| Formula | Space group | System | Method | Remark | Result |
|---|---|---|---|---|---|
| SiO2 on fully strained Si0.75Ge0.25(001) (a_∥ = a_Si) | - | Si dangling bond (backed by two Si and one Ge, a centre of the Pb family) near the interface, 0.9 Å into the Si0.75Ge0.25 from interface 1, total charge 0, reaction: Si-H → bare Si + H in a nearby bond | r2SCAN | one path at one site in one model; more than one step, with one saddle converged; the products have a lower arrangement; the same calculation in HSE06 missed its lab check | reverse barrier 0.55 eV |
| aminated monoclinic HfO2(001), with 3.8 bridging NH2 and 3.8 bridging OH per nm² | - | butanethiol adsorbed, 1.06 nm² cell | transition-state theory on HSE06-D3(BJ)//r2SCAN+rVV10 | not checked against measurements; the slab has a lower form | Arrhenius activation energy of molecular desorption (250 °C) 0.84 eV; log10 of the rate constant of molecular desorption in s⁻¹ (150 °C) 7.7; log10 of the rate constant of molecular desorption in s⁻¹ (250 °C) 9.6; log10 of the rate constant of molecular desorption in s⁻¹ (350 °C) 10.9; log10 of the rate constant of molecular desorption in s⁻¹ (450 °C) 11.8 |
| SiH3N(CH3)2* → N(CH3)2* + SiH3* on Ni-terminated δ-Ni2Si(100) (b < a < c) | - | - | rev-vdW-DF2 | this method missed its lab check; it probably has a faster way to split | activation barrier from the adsorbed reactant 0.89 eV; energy of the transition state relative to the gas-phase reactant -1.37 eV |
| a-InGaZnO (In:Ga:Zn = 1:1:4) | - | Zn atom (bonded to 4 O; 2.94 Å from the defect) at an O vacancy holding one H (charge -1; as H on metal; the missing O was bonded to 4 Zn; nearest metals Zn at 1.5 Å, Zn at 1.7 Å, In at 2.1 Å, Zn at 2.7 Å and Zn at 3.3 Å) | r2SCAN | such values missed their lab check; a learned potential made the glass; it may ionize in a larger cell; metals trap two of the electrons, and in HSE06 such forms are almost never as stable as charge +1 | quadrupole coupling C_Q of ⁶⁷Zn -14.5 MHz; field-gradient asymmetry η 0.68 |
| H2O adsorbed on (110)-oriented molybdenum after prior adsorption of 2.3 C₅H₅ groups per nm² | - | 1.75 nm² cell | rev-vdW-DF2 | this method missed its lab check on clean surfaces; the clean surface's cell may differ in width | change in adsorption energy from the clean surface (positive if weaker) 0.09 eV |
| gas-phase reaction Si(CH3)3(N(C(CH3)(NCH3))(CH3)) → Si(CH3)3(N(C(CH3)(N))(CH3)) + CH3 | - | - | a collision-limit estimate on ωB97M(2)//PBE0-D3(BJ) with Lindemann falloff | not checked against measurements | log10 of an upper bound on the rate constant in s⁻¹ (300 °C, in 100 Pa of N2) -10.9 |
| gas-phase dissociative ionization e⁻ + Ta(NtBu)(NEtMe)3 → Ta(NEtMe)3 + NtBu⁺ (rearranged) + 2 e⁻ | - | - | B2GP-PLYP-D3(BJ)//ωB97X-D3(BJ) | not checked against measurements | thermochemical threshold energy at 0 K 12.51 eV |
| polar orthorhombic (Pca21) HfO2 with Lu on 3.12% of the cation sites and Ta on 3.12% of the cation sites | - | stress-free, one quasi-random Hf30LuTaO64 cell | HSE06 | not checked against measurements | lattice constant a 5.248 Å; lattice constant b 5.036 Å; lattice constant c 5.065 Å |
| a-InGaZnO (In:Ga:Zn = 2:2:1) | - | O atom (bonded to 1 In, 1 Ga and 2 Zn at 1.86 to 2.16 Å), defect-free, quenched sample 8 | LAK on r2SCAN geometries | such values missed their lab check; a learned potential made the glass | quadrupole coupling C_Q of ¹⁷O 2.65 MHz |
| bare CoSi2(111), ending in a Si-Co-Si trilayer | - | N atom (in H7NSi3; bonded to 3 Si, and to Si of the surface) of reacted trisilylamine (split into H7NSi3 (on Co and Si), H (on Co) and H (on Co and Si)), coverage 0.91 per nm² | RPBE ΔSCF on r2SCAN+rVV10 geometries | its lab check passed, but had no case like this; other products may be lower | core-level N 1s binding energy (from the Fermi level, calibrated to one measured line) 397.99 eV |
| w-CoO(0001) with a bridging OH density of 5.7 × 10¹⁴ cm⁻² (Co native oxide model) | - | reaction C6H6N* + H* → aniline at a full inhibitor layer of aniline (bound by aniline + OH* → C6H6N* + H2O; 3.6 per nm²), 1.40 nm² cell | transition-state theory on r2SCAN+rVV10 | this method missed its lab check on layers' densities and losses; other bonds change too | Arrhenius activation energy of desorption of the gaseous product (250 °C) 1.27 eV; log10 of the prefactor of desorption of the gaseous product in s⁻¹ (250 °C) 18.2; log10 of the rate constant of desorption of the gaseous product in s⁻¹ (250 °C) 5.9 |
| β-Si3N4 | No. 176 | Ag_Si, in its lowest form at each charge | r2SCAN | not checked against measurements | transition level above valence band (-1/-2) 1.53 eV; pressure coefficient of the transition level's height above the valence band (-1/-2) 12 meV/GPa; pressure coefficient of the transition level's depth below the conduction band (-1/-2) 3 meV/GPa |
| bare Co(0001) | - | C atom (bonded to 3 H and Si; one of 3 alike) of intact adsorbed SiMe3Cl, coverage 1.19 per nm² | RPBE ΔSCF on r2SCAN+rVV10 geometries | its lab check passed, but had no case like this; at best metastable, as a reacted form is lower; the hole is probably overscreened in this small cell | core-level C 1s binding energy (from the Fermi level, calibrated to one measured line) 284.43 eV |
| bare Cu(111) vs. a-SiO2 (4.1 OH/nm²) | - | initial uptake of dichlorobis(cyclopentadienyl)hafnium after the inhibitor aniline (100 Pa; a full layer wherever it stays), precursor at 10 Pa | transition-state theory on r2SCAN+rVV10 (no better than guessing on published processes) | this method missed its lab check on sticking probabilities; first steps on ideal surfaces, not a film's selectivity; one patch of a glass that a learned potential made; the limits are for a further step that takes 1 s or no time; the reference surface relaxed to a lower form; the slab has a lower form; this approach missed its lab check on selectivity; uptake on Cu(111) may be too low; uptake on SiO2 may be too low | lower limit of log10 of the uptake rate on Cu(111) over that on SiO2 (350 °C) -1.7; upper limit of log10 of the uptake rate on Cu(111) over that on SiO2 (350 °C) 3.4 |
| gas-phase reaction TaF4(NCO) → TaF4 + NCO | - | - | r2SCAN-D4//PBE0-D3(BJ) | not checked against measurements | bond dissociation enthalpy at 298 K 437.2 kJ/mol |
| zincite (ZnO) | - | Sb_Zn, charge +3 | r2SCAN | such values missed their lab check | initial-state O 1s binding-energy shift from the perfect crystal (mean over 3 atoms 1.9 Å from the defect's centre) 2.41 eV; initial-state O 1s binding-energy shift from the perfect crystal (one atom 2.0 Å from the defect's centre) 2.30 eV; initial-state O 1s binding-energy shift from the perfect crystal (one atom 2.1 Å from the defect's centre) 2.11 eV |